Simulation summary

BaMgAlGe2 (barium magnesium aluminum germanide) (space group I-4m2, tetragonal) / r2SCAN / DOS at the Fermi level 0.38 per eV per atom
Fe5Co3 (space group P4/mmm) / r2SCAN / DOS at the Fermi level 0.35 per eV per atom
Ca2Ag3Ga2 (space group C2/m) / r2SCAN / DOS at the Fermi level 0.41 per eV per atom
Pa8TiS17 (space group C2/m) / r2SCAN / DOS at the Fermi level 0.33 per eV per atom
PbBi6O12 (lead bismuth oxide) (space group R-3, rhombohedral) / r2SCAN / DOS at the Fermi level 0.47 per eV per atom
Li2NiSi3 (space group P63/mmc) / r2SCAN / DOS at the Fermi level 0.13 per eV per atom
Ca-Rh-Ga-Sn compound Ca2Rh4GaSn3 (space group P-4m2, tetragonal) / r2SCAN / DOS at the Fermi level 0.47 per eV per atom
Ca6Ni2Sn (space group Immm) / r2SCAN / DOS at the Fermi level 0.46 per eV per atom
Ce-Pb-Sn compound Ce3PbSn6 (space group Cmmm, orthorhombic) / r2SCAN / DOS at the Fermi level 0.65 per eV per atom
Nb-Cr-Pd compound Nb2CrPd9 (space group P4/mmm, tetragonal) / r2SCAN / DOS at the Fermi level 0.28 per eV per atom
Na3AgU2S6 (sodium silver uranium sulfide) (space group C2/m, monoclinic) / r2SCAN / DOS at the Fermi level 0.15 per eV per atom
Na2PuCdSb2 (sodium plutonium cadmium antimonide) (space group Pmc21, orthorhombic) / r2SCAN+rVV10 / DOS at the Fermi level 0.31 per eV per atom
La-Rh-Al compound LaRhAl (space group Pnma, orthorhombic) / r2SCAN / DOS at the Fermi level 0.60 per eV per atom
Sr5Ag2N (space group Fmmm) / r2SCAN+rVV10 / DOS at the Fermi level 0.68 per eV per atom
CaCrCoP2 (calcium chromium cobalt phosphide) (space group I-4m2, tetragonal) / r2SCAN / DOS at the Fermi level 0.43 per eV per atom
Ba-Pd-Au compound BaPd2Au3 (space group P6/mmm, hexagonal) / r2SCAN / DOS at the Fermi level 0.26 per eV per atom